r²SCAN run on LaCu2Al3 (Cmcm) finished: number of electrons in occupied 5d states per La atom = 2.4, DOS-weighted average of E − EF over occupied La 5d states = -2.24 eV, number of electrons in occupied 4f states per La atom = 0.1, DOS-weighted average of E − EF over occupied La 4f states = -1.73 eV, number of electrons in occupied 3d states per Cu atom = 9.7, DOS-weighted average of E − EF over occupied Cu 3d states = -4.07 eV